Computed values

1. trigonal cobalt(II) selenide (CoSe) (P-3m1, trigonal), neutral hydrogen interstitial, 36 atoms/cell: r2SCAN+rVV10 density of states within about 0.4 eV of the Fermi level 0.903 states/eV per atom
2. hexagonal LaTa6Sn6 (P6/mmm, hexagonal), neutral missing tin atom (site 3 of 3), 26 atoms/cell: HSE density of states within about 0.4 eV of the Fermi level 0.335 states/eV per atom
3. orthorhombic TaNbPt4Al10 (Cmmm, orthorhombic): r²SCAN density of states within about 0.4 eV of the Fermi level 0.369 states/eV per atom
4. monoclinic IrAgAuZn6 (Cm, monoclinic): LDA density of states within about 0.4 eV of the Fermi level 0.257 states/eV per atom